Simulation summary

We ran HSE06 ΔSCF on r²SCAN+rVV10 geometries on a surface Hf atom (bonded to 6 O; 0.8 Å below the adsorbate-free surface's top heavy atom) beside intact adsorbed RuCp2 on clean (001) face of HfO2 in the monoclinic phase (surface concentration Γ = 0.95 nm⁻²) (remark: its lab check passed, but had no case like this; the surface is metastable, as it has a lower form; its calibration, in a metal, may not carry over; a bond of the surface opens; less sure for a transition metal in a compound) and found that its Hf 4f7/2 binding energy (referenced to the vacuum level of the adsorbate-free surface, calibrated to one measured line) is 21.86 eV.